monoclinic Sc6Sb2AsSe3 (space group C2/m) by r2SCAN meta-GGA -> unscreened Drude plasma frequency ħω_p 3.33 eV, minimum unscreened plasma energy over polarizations 2.91 eV, ħω of the lowest plasmon 17.32 eV, solar absorptance at zero transmittance 59 %, visible light transmittance of a 10 nm film 45 %, width of the photon-energy range with hyperbolic dispersion 0.00 eV
tetragonal ScRh2Zn (space group P4/mmm) by r2SCAN meta-GGA -> ⟨V_Bader⟩(Sc) 9.4 Å3, ⟨V_Bader⟩(Rh) 18.7 Å3, ⟨V_Bader⟩(Zn) 12.0 Å3
monoclinic C16H16I2O14Zn2 (space group C2) by r2SCAN+rVV10 -> single-crystal elastic constant C11 37.3 GPa, single-crystal elastic constant C12 13.1 GPa, single-crystal elastic constant C13 21.2 GPa, single-crystal elastic constant C22 25.0 GPa, single-crystal elastic constant C23 13.0 GPa, single-crystal elastic constant C33 44.4 GPa
trigonal ordered Ba0.5Sr0.5AuBi (space group P-3m1) by r2SCAN+rVV10 -> intraband plasma frequency 1.29 eV, rms Fermi velocity ⟨v_F²⟩^(1/2) 6.76 ×10⁵ m/s, ρ_0 × λ 214 ×10⁻¹⁶ Ω m², minimum plasma energy ħω_p 0.55 eV, maximum Drude plasma frequency 1.53 eV, product of resistivity and electron mean free path along the most favourable axis 156 ×10⁻¹⁶ Ω m²
AlCr4Se8 (space group F-43m) by HSE06 hybrid DFT -> calculated single-spin-channel band gap 1.73 eV
tetragonal Ra3TiS5 (space group I4/mcm) by r2SCAN+rVV10 -> mean net atomic charge of Ra from Bader analysis 1.53 e, mean net atomic charge of Ti from Bader analysis 1.77 e, mean net atomic charge of S from Bader analysis -1.27 e
orthorhombic SrNiAs2 (space group Cmcm) by r2SCAN meta-GGA -> unscreened Drude plasma frequency ħω_p 3.79 eV, minimum unscreened plasma energy over polarizations 2.26 eV, ħω of the lowest plasmon 15.21 eV, −ε′/ε″ (633 nm) 0.07, solar absorptance at zero transmittance 45 %, visible light transmittance of a 10 nm film 37 %
monoclinic Dy8Rh5C12 (space group C2/m) by r2SCAN meta-GGA -> atomic volume 14.5 Å3/atom
monoclinic MnNiSi2 (space group P21) by r2SCAN meta-GGA -> ⟨V_Bader⟩(Mn) 10.5 Å3, ⟨V_Bader⟩(Ni) 11.2 Å3, ⟨V_Bader⟩(Si) 11.7 Å3
cubic Ca3Pt4Sn4 (space group I-43m) by r2SCAN meta-GGA -> N(E_F) including spin-orbit coupling 0.48 per eV per atom
monoclinic ordered Cs1.5K0.5AgAs (space group Pm) by r2SCAN + spin-orbit coupling -> SOC-induced valence-band spin splitting 9 meV, coefficient α of the SOC-induced valence-band spin splitting 0.12 eV Å, conduction band spin-splitting energy 0.00 meV, spin-splitting parameter α of the conduction band 0.10 eV Å
CsAgPS3 (space group C2/m) by r2SCAN+rVV10 shifted to the HSE06 gap -> refractive index n at 7° from [100] (λ = 589 nm) 2.20, RI at 589 nm (along b) 2.26, refractive index at 589 nm nearly normal to the ab plane 2.27
rhombohedral UCoH6 (space group R-3m) by HSE06 hybrid DFT -> calculated energy gap 0.45 eV
francisite-type BiCu3O2(SeO3)2Br by r2SCAN+rVV10 -> atomic volume 14.7 Å3/atom
tetragonal Ti4Pd5Ag (space group P4/mmm) by r2SCAN meta-GGA -> intraband plasma frequency 4.08 eV, rms Fermi velocity ⟨v_F²⟩^(1/2) 3.39 ×10⁵ m/s, ρ_0 × λ 10.9 ×10⁻¹⁶ Ω m², minimum plasma energy ħω_p 3.76 eV, maximum Drude plasma frequency 4.24 eV, product of resistivity and electron mean free path along the most favourable axis 9.52 ×10⁻¹⁶ Ω m²
β-CdC2O4 by r2SCAN meta-GGA -> electron effective mass m_n* (density of states) 7.3 m₀, CB effective density of states at room temperature 5e+20 cm⁻³, ΔE to next CB 0.00 eV, hole effective mass m_h* 2.0 m₀, m*_DOS,h 7.8 m₀, valence band effective density of states N_v at room temperature 5.5e+20 cm⁻³